beta-Sn (I41/amd) by r²SCAN → superconducting Tc (mu* = 0.10) 4.3 K, superconducting Tc (mu* = 0.16) 2.5 K